Calculated properties

Crystal	Symmetry	System	Theory	Remark	Result
Rh(PF3) adsorbed on the Rh(111) surface precovered with 3.0 × 10^14 PF3/cm²	-	1.01 nm² cell	optB88-vdW//rev-vdW-DF2	the same calculation in rev-vdW-DF2 missed its lab check on clean surfaces	E_form using solid Rh and HF, PH3 and H2 gases as references -1.95 eV
fluorinated bixbyite In2O3(111), F areal density 3.4 × 10¹⁴ cm⁻²	-	reaction In(CH3)* + F* + CH4(g) → In(CH3)2* + HF(g) at a top In atom (originally bonded to 3 O and 3 F), 1.78 nm² cell	rev-vdW-DF2//r2SCAN+rVV10	not checked against measurements; a state may be metastable	reaction energy for uptake of the ligand 2.79 eV
w-aluminum nitride	-	Ge atom occupying an Al lattice site next to a N interstitial (Ge_Al–N_i), charge 0	r²SCAN	-	Bader charge of one N atom 0.9 Å from the defect center -1.41 e; Bader charge of one N atom 2.0 Å from the defect center -2.13 e; Bader charge of one N atom 2.1 Å from the defect center -1.58 e; mean QTAIM charge q(N) of 2 atoms 2.3 Å from the centre of the defect -2.14 e; Bader charge of one Al atom 2.4 Å from the defect center 2.44 e; mean QTAIM charge q(Al) of 2 atoms 2.7 Å from the centre of the defect 2.43 e
interstitial O at the coincidence interface of C54 TiSi2(001) with Ta-terminated WC-type TaN(0001)	-	one solute atom per 1.38 nm², matched at 7:19 surface cells, rotated by 4.2°, TaN strained by -1.2% and -1.8%, with a the shortest axis and c the longest	PBEsol	not checked against measurements; an idealized interface, with no sites tried inside the TaN	ΔE_seg for the preferred segregation site, vs an interstitial site in bulk TiSi2 (<0 = bound) -2.18 eV
N vacancy close to the Si3N4/Al0.25Ga0.75N interface for the two polar orientations of Al0.25Ga0.75N	-	1.2 Å into the amorphous Si3N4 from interface 1, the metal face, (0001), of Al0.25Ga0.75N against Si3N4, total charge +2, reaction: H in the N vacancy → the vacancy + H on a nearby anion	r²SCAN	one path at one site in one model; a higher saddle may be missing; more than one step, with one saddle converged; not checked against measurements	forward activation energy 2.52 eV
gas-phase ligand exchange Cu(hfac)(vtms) + AlH3 → CuH(vtms) + AlH2(hfac)	-	hfac: hexafluoroacetylacetonate, vtms: vinyltrimethylsilane, SiC5H12	transition-state theory with Eckart tunneling on ωB97M-V//ωB97X-D3(BJ)	not checked against measurements; in ωB97M-V at 300 °C it's limited by collisions, so only an upper bound; overstated, as the saddle lies below the reactants	log10 of the bimolecular rate constant in cm³/(molecule·s) at 100 °C (high-pressure limit) -9.4; log10 of the bimolecular rate constant in cm³/(molecule·s) at 200 °C (high-pressure limit) -9.3; log10 of the bimolecular rate constant in cm³/(molecule·s) at 300 °C (high-pressure limit) -9.3; log10 of the bimolecular rate constant in cm³/(molecule·s) at 400 °C (high-pressure limit) -9.2
Ru(0001) slab with an ordered (2×2) overlayer of O adatoms in threefold hcp positions (¼ monolayer)	-	surface Ru atom (bonded to 9 Ru, and to S of the adsorbate; 1.2 Å below the adsorbate-free surface's top heavy atom) beside intact adsorbed EtSH, coverage 0.99 per nm²	PBEsol ΔSCF on r2SCAN+rVV10 geometries	its lab check passed, but had no case like this	binding energy of the Ru 3d5/2 photoemission line (zero at the Fermi level, calibrated using one measured line) 279.69 eV; Ru 3d5/2 CLS relative to the substrate component -0.30 eV
film of HfO2 on SiO2-covered Si(110)	-	Hf atom (bonded to 5 O at 1.94 to 2.12 Å; 0.5 Å into the amorphous SiO2 from the SiO2/HfO2 interface nearest the channel's lower face) in a stack	PBEsol ΔSCF on HSE06 geometries	atoms' shifts narrowly missed their lab check; one small model of the interface; a final state kept from drawing electrons into an empty level; the frozen core made Hf's shifts 21% too large in test molecules; includes this model's interface dipole	Hf 4f binding energy shift relative to the average inside the amorphous HfO2 -0.04 eV; Hf 4f binding energy shift without final-state screening, measured from the average line inside the amorphous HfO2 -0.40 eV; final-state term of ΔE_B(Hf 4f) relative to the mean line inside the a-HfO2 0.36 eV
tantalum	Im-3m	substitutional Cu (CuTa)	r²SCAN	not checked against measurements	Cu defect formation energy (reference: elemental bulk Cu) 0.67 eV
oxygen vacancy in 5:1:6 amorphous In-Ga-Zn oxide (In:Ga:Zn cation ratio)	-	162-atom sample no. 5	DD-PBE0 + transition-state theory with r2SCAN prefactors	a learned potential made the glass; not checked against measurements	log10 defect diffusivity (cm²/s), 100 °C, E_F at conduction band minimum, trapping at q = 0 -15.6; log10 defect diffusivity (cm²/s), 200 °C, E_F at conduction band minimum, trapping at q = 0 -12.5; log10 defect diffusivity (cm²/s), 300 °C, E_F at conduction band minimum, trapping at q = 0 -10.6; log10 defect diffusivity (cm²/s), 400 °C, E_F at conduction band minimum, trapping at q = 0 -9.2
bare β-Si3N4(10-10)	-	Cl atom (in Cl2Hf; bonded to Hf) of reacted HfCl4 (split into Cl2Hf (on N and Si) and 2 × Cl (on Si)), coverage 0.76 per nm²	PBEsol ΔSCF on r2SCAN+rVV10 geometries	its lab check passed, but had no case like this; other products may be lower	Cl 2p3/2 BE (vs. E_vac of the adsorbate-free surface, one-point calibration to experiment) 205.07 eV
Co substituting for Al at the Σ3 (111)[1-10] symmetric tilt grain boundary in CsCl-type NiAl	-	3.52 solute atoms per nm²	r2SCAN + Landauer transport	this method missed its lab check on pure metals' clean boundaries; what a magnetic solute adds depends strongly on the functional; may not be converged	ΔRA relative to the clean boundary 0.328 fΩ m²; area-normalized resistance 1.03 fΩ m²; average reflection probability R 52.6 %; ballistic Landauer conductance per unit area 0.5119 ×10¹⁵ S/m²
Y:Hf0.5Zr0.5O2 in the antipolar Pbca phase, 6.25 cation% Y, with compensating V_O on 1.56% of O sites	-	clamped to the polar phase's (111) plane at +1% biaxial strain, in its own lowest orientation, one quasi-random Hf15Zr15Y2O63 cell	r²SCAN	not checked against measurements	relative energy (polar Pca2_1 film = 0) -7.7 meV per formula unit
near-interface Ga dangling bond with three N back-bonds at SiO2 on both polar faces of GaN	-	0.7 Å into the GaN from interface 1, the Ga face, (0001), of GaN against SiO2, total charge 0, reaction: Ga• + H2O → Ga-OH + H	r2SCAN+rVV10	one path at one site in one model; the released atom ends up bonded, not free; not checked against measurements	E_IS − E(DB⁰) − E(H2O, gas) -1.70 eV
3-layer stack of WSi2N4 in AbBcBbA CaAbAaC AbBcBbA stacking	-	sites lettered from the bottom, anions in capitals	r2SCAN+rVV10	not checked against measurements	E_b per interface 27.52 meV Å⁻²; potential step (top vacuum minus bottom vacuum) 0.0 mV; 2D polarization P_z (+z upward, normal to the layers) 0.000 pC/m
La3Sn4	Cmcm	r2SCAN structure, axes a < b < c	PBEsol	-	specific Sharvin conductance, (001) plane 0.231 ×10¹⁵ S/m²; specific Sharvin conductance, (100) plane 0.215 ×10¹⁵ S/m²; specific Sharvin conductance, (010) plane 0.164 ×10¹⁵ S/m²; specific Sharvin conductance, (110) plane 0.213 ×10¹⁵ S/m²; specific Sharvin conductance, (101) plane 0.219 ×10¹⁵ S/m²; specific Sharvin conductance, (011) plane 0.186 ×10¹⁵ S/m²
wurtzite GaN with Y on 8.33% of the cation sites	-	(0001) film at -2% biaxial strain, one quasi-random Ga44Y4N48 cell, uniform polarization reversal through the layered hexagonal structure	LDA	the same calculation in r2SCAN+rVV10 missed its lab check; real films switch at far lower fields	homogeneous-switching coercive field from the path's steepest slope, forward 50.7 MV/cm; intrinsic coercive field from the maximum slope of the switching path, backward 50.7 MV/cm
single Al atom on freestanding InSe monolayer with one Se vacancy in the top Se layer	-	where it lands from above	r2SCAN+rVV10	this method missed its lab check	z (mid-plane of the sheet = 0) 3.99 Å
GaSb	F-43m	perfect screw dislocation, Burgers vector 1/2⟨110⟩, line along ⟨110⟩, core structure: glide set, reconstructed with a double period, dipole array with cores 21 Å apart	r²SCAN	not checked against measurements	d_min(Ga-Sb) at the core 2.60 Å; max. Ga-Sb bond length (dislocation core) 2.82 Å; Sb-Sb bond length at the dislocation core 3.01 Å; Ga-Ga bond length at the dislocation core 2.60 Å
[Pb(H2O)6]²⁺ + H2PO4⁻ = [Pb(H2PO4)(H2O)4]⁺ + 2 H2O (aqueous)	-	ligand, in any protonation state: phosphate	PBE0-D3(BJ)/SMD//B3LYP-D4 with 12 explicit outer waters	the same calculation in ωB97M-V/SMD missed its lab check; the method's mean absolute error on like measurements is 2.2 log units	binding constant expressed as log10 K at 25 °C 2.3
wurtzite GaN co-doped with Zn (8.33% of cation sites) and Si (8.33% of cation sites)	-	(0001) film at +2% biaxial strain, one quasi-random Ga40Zn4Si4N48 cell	r2SCAN+rVV10	not checked against measurements	static dielectric tensor component ε_11 = ε_22 at constant strain (3 ∥ c) 10.53; static relative permittivity ε_r along c at constant strain 11.13
clean W(110)	-	reaction HfCl4 → HfCl3* + Cl* at a full inhibitor layer of 1-hexyne (bound by BuCCH → C6H9* + ½ H2; 5.4 per nm²), less one molecule per cell,, 1.48 nm² cell, gas at 10 Pa	transition-state theory on r2SCAN+rVV10	not checked against measurements; from a constrained structure, not a true saddle; other bonds change too; the product can fall back, so it assumes a further step that takes 1 s; the top may be a constrained point on the way into the layer; with estimated vibrations	log10 of net reaction events per site per second at 150 °C, disregarding competing reactions -11.3; log10 of net reaction events per site per second at 250 °C, disregarding competing reactions -10.5; log10 of net reaction events per site per second at 350 °C, disregarding competing reactions -11.0
hexagonal molybdenum phosphide	-	-	HSE06	not checked against measurements	specific Sharvin conductance, (0001) plane 0.704 ×10¹⁵ S/m²; specific Sharvin conductance, (10-10) plane 0.580 ×10¹⁵ S/m²; specific Sharvin conductance, (11-20) plane 0.584 ×10¹⁵ S/m²; specific Sharvin conductance, (10-11) plane 0.657 ×10¹⁵ S/m²; orientation-averaged ballistic conductance per unit area 0.635 ×10¹⁵ S/m²
amorphous In-Zn oxide (In:Zn = 1:1)	-	O atom (neighbours Zn at 1.93 Å (which has 3 O), In at 2.06 Å (5 O), Zn at 2.08 Å (4 O); 2.64 Å from the defect) at an O vacancy (charge +1; the missing O was bonded to 3 In and 1 Zn; nearest metals Zn at 1.8 Å, In at 2.1 Å, In at 2.1 Å, In at 2.9 Å and In at 3.1 Å)	LAK on r2SCAN geometries	a learned potential made the glass; it may ionize in a larger cell; this form is never the stable one in HSE06	integrated s spin density within the atom's PAW sphere 0.004 electrons; l = 1 projected spin population in the atom's PAW augmentation sphere 0.072 electrons
zinc-blende boron nitride	-	As atom occupying a N lattice site (AsN)	r2SCAN with HSE06 band edges	-	zero-phonon line for electron capture in charge state +1 4.71 eV; reorganization energy for electron capture by the q = +1 defect 0.52 eV; mean energy of the phonons coupled to electron capture by a center of charge +1 136 meV; Huang–Rhys factor S (lower bound, electron capture, q = +1) 3.8; configuration-coordinate crossing-point barrier for electron capture by the +1 charge state 8.39 eV; PL FWHM (300 K, electron capture, initial charge +1) 0.63 eV
4H-SiC	P63mc	P on C's site next to a vacancy of Si, on the hexagonal site of C and the quasi-cubic site of Si, net spin 1 μB at charge -2 and 0 μB at charge -3, in a metastable form at charge -3	DD-r2SCAN + one-dimensional multiphonon theory with HSE06 coupling	the same atoms are lower as another defect; such values missed their lab check badly, and real capture can be far faster	direct multiphonon electron capture cross-section at room temperature, charge state -2 4.1e-19 cm²
product-side complex on the gas-phase ligand-exchange pathway from MoO2Cl2 + AlI3 to MoO2ClI + AlClI2	-	singlet	PBE0-D3(BJ)//ωB97X-D3(BJ)	not checked against measurements	ΔH_298 with respect to the isolated reactants -100.6 kJ mol⁻¹
Ge(110) slab with H atoms on the remaining surface sites	-	band of the Ge-H stretch of GeH bonded to three Ge (2 modes per cell) at the reacting site after the step SiH2Cl2(g) → SiHCl2* + H* (at two bonded surface atoms (bare Ge and bare Ge)), 1.4 nm² cell	r2SCAN+rVV10	not checked against measurements; this method's intensities are noisy on Si and Ge, and weak ones by twofold or more; the product may have lower forms	infrared intensity I_⊥ (per cell, field perpendicular to the surface plane) 23 km/mol
α-quartz SiO2(0001) with 9.7 geminal silanols per nm², after adsorbing 1.4 HCl per nm²	-	1.44 nm² cell	HSE06//r2SCAN+rVV10	-	shift of the vacuum level from the unmodified surface, relative to the potential deep in the slab 0.25 eV
clean Cu(111)	-	reaction Hf(MeCp)2Me(OMe) → Hf(MeCp)2(OMe)* + Me* (Hf(MeCp)2Me(OMe) = methoxo(methyl)bis(methylcyclopentadienyl)hafnium) at a full inhibitor layer of butanethiol (bound by BuSH → C4H9S* + ½ H2; 6.1 per nm²), less one molecule per cell,, 1.48 nm² cell, gas at 10 Pa	transition-state theory on r2SCAN+rVV10	not checked against measurements; a lower path may exist; a product has no bond to the surface, and might desorb; a surface atom is drawn up, over an unknown barrier; an unconfirmed saddle; with estimated vibrations	log10(k_rev/s⁻¹) at 250 °C 0.3
(10-14)-oriented MnCl2 surface	-	reaction Mn* + 2 Cl* + 2 Hhfac(g) → Mn vacancy + Mn(hfac)2(g) + 2 HCl(g) at a top Mn atom (originally bonded to 5 Cl), 1.58 nm² cell	ωB97M-V//r2SCAN+rVV10	r2SCAN+rVV10 missed its lab check on which materials etch	overall ΔE per removed atom 2.54 eV
WSi2	I4/mmm	Ag migration by the interstitial mechanism	r²SCAN	not checked against measurements	migration barrier within the (001) plane 2.73 eV; upper bound on the 3D migration barrier 3.38 eV